DFT results

[LDA] Fe2MnNi9 (space group Cmmm): magnetic moment per atom = 1.2 μB/atom
[GGA-PBEsol] NiClI, sheet, -0.5% biaxial strain in its plane: magnetic moment per atom = 0.7 μB/atom